According to DFT-r2SCAN, oxygen vacancy, low-density amorphous InGaZnO4, 5.53 g/cc (mean over samples, EF = Ec, versus ½O2) (remark: a learned potential made the glass; not checked against measurements) has a lowest formation energy plus long-range migration barrier (charge +2) of 3.66 eV.
At the HISS level, H interstitial in amorphous In-Ga-Zn-O (In:Ga:Zn = 1:3:2) (168-atom supercell, sample 2, EF at the CBM, referenced to ½H2) (remark: a learned potential made the glass; the activation energy is too high, to judge by measurements) shows a lowest formation energy plus long-range migration barrier (charge +1) of 1.14 eV.
According to DFT-r2SCAN, V_O in amorphous Ga-Zn-O (Ga:Zn = 5:1 at. ratio) (174-atom supercell, sample 1, EF at the CBM, referenced to ½O2) (remark: a learned potential made the glass; not checked against measurements; corrected for the glass's own relaxation; a lower path may be missing) has a lowest formation energy plus long-range migration barrier (charge +2) of 4.86 eV.
According to HISS, V_O in amorphous In-Ga-O (In:Ga = 2:1 at. ratio) (180-atom supercell, sample 8, EF at the CBM, referenced to ½O2) (remark: a learned potential made the glass; not checked against measurements; the highest saddle's energy is only estimated) has a lowest formation energy plus long-range migration barrier (charge +2) of 3.23 eV.
According to DD-PBE0, amorphous indium zinc oxide (In:Zn = 1:3 in atomic ratio) with interstitial hydrogen (153-atom supercell, sample 3, EF at the CBM, referenced to ½H2) (remark: a learned potential made the glass; the activation energy is too high, to judge by measurements) has a lowest formation energy plus long-range migration barrier (charge +1) of 0.17 eV.
According to HSE06 (relaxed in HSE06), amorphous indium zinc oxide (In:Zn = 1:1 in atomic ratio) with interstitial hydrogen (162-atom supercell, sample 2, EF at the CBM, referenced to ½H2) (remark: a learned potential made the glass; the activation energy is too high, to judge by measurements) has a lowest formation energy plus long-range migration barrier (charge +1) of -0.09 eV.
According to DD-PBE0, interstitial H in amorphous In-Ga-Zn oxide (In:Ga:Zn = 3:1:2) (168-atom sample no. 1, Fermi level at the conduction band minimum, against ½H2) (remark: a learned potential made the glass; the activation energy is too high, to judge by measurements) has a lowest formation energy plus long-range migration barrier (charge +1) of 0.08 eV.
According to DFT-HSE06, interstitial H in amorphous In-Ga-Zn oxide (In:Ga:Zn = 3:1:1) (mean over samples, Fermi level at the conduction band minimum, against ½H2) (remark: a learned potential made the glass; the activation energy is too high, to judge by measurements) has a lowest formation energy plus long-range migration barrier (charge +1) of 0.03 eV.
According to HSE06 (relaxed in HSE06), V_O in a-In-Ga-Zn-O (In:Ga:Zn = 2:1:1) (171-atom supercell, sample 2, EF at the CBM, referenced to ½O2) (remark: a learned potential made the glass; not checked against measurements; corrected for the glass's own relaxation) has a lowest formation energy plus long-range migration barrier (charge +2) of 3.03 eV.
According to HSE06 (relaxed in HSE06), an O vacancy in amorphous In-Ga oxide (In:Ga = 3:1) (180-atom sample no. 8, Fermi level at the conduction band minimum, against ½O2) (remark: a learned potential made the glass; not checked against measurements; the highest saddle's energy is only estimated; corrected for the glass's own relaxation) has a lowest formation energy plus long-range migration barrier (charge +2) of 2.77 eV.